HSE06 gives tetragonal BrCdF₂Rb (space group P4mm, #99) a calculated electronic band gap of 4.16 eV.

MS2 predicts that monoclinic Al₃As₄GaIn₂Sb₂ (space group Cm, #8) (remark: doubtful: it includes the strain energy of another functional's geometry) has an In₃Al₃As₄Sb₂–Ga₃Al₃As₄Sb₂ mixing energy (Cm endmembers as reference) of 19.85 meV per atom.